First-principles data

PBEsol+D3(BJ) run on 6H-CdI₂ (P3m1), 2D slab, 2L finished: energy of cleavage = 0.38 J/m²